Within DFT-LDA, the hafnium zinc cadmium silicide Hf6Zn4CdSi (space group Cmmm) (remark: doubtful: it includes the strain energy of another functional's geometry) is found to have an energy of formation of -0.23 eV per atom. Within r2SCAN meta-GGA, the copper cadmium indium selenide Cu2CdIn2Se5 (space group Cm) is found to have a bulk modulus of 59 GPa. the lead zirconium oxide PbZrO3 (space group Amm2) (+4.5% shear strain between [100] and [010]) was studied in EV93, where its hole mass (harmonic mean over directions) equals 0.653 m_e. CaAu2SiS4 (space group I222) was studied in DFT-LDA, where its mean electron mass equals 0.40 electron masses. 4H-Ge (+4.5% shear strain between [11-20] and [1-100]) was studied in GFN1-xTB (tight binding), where its energy relative to the unstrained cell equals 5.104 meV/atom and its shear stress equals 1.447 GPa. Within r2SCAN meta-GGA, Y2Zr2S7 (space group Fd-3m) is found to have an energy of formation of -1.92 eV per atom. the tin gallium sulfide SnGa4S7 (space group Pc) was studied in DFT (PBEsol), where its hole mass (harmonic mean over directions) equals 1.245 m_e. Within optB88-vdW+SOC, CoCu5 (space group P2/m) is found to have a net moment of 0.20 μB per atom.